Simulation summary

Formula  Symmetry  Theory  C13 [GPa]  C33 [GPa]  C44 [GPa]
ordered In0.75Ga0.25Se  P3m1  PBE+D3(BJ)  11.23  37.52  8.53